First-principles data

Crystal & Symmetry & Case & Functional & Remark & ¹⁷O isotropic hyperfine coupling constant [MHz] & Anisotropic ¹⁷O hyperfine coupling constant b (A∥ = a + 2b) [MHz] \\
\hline
quartz (silicon(IV) oxide) & P3221, no. 154 & vacant Si site adjacent to O-site F, charge -2, spin 1/2, about C1 symmetry, nucleus: O with 1 Si at 1.60 Å, with the most spin & r²SCAN on HSE06 geometries & HSE06, which gave the structure, may spread the hole too far; in a test radical the isotropic part was over 25% off the all-electron value & -106 & -95.1 \\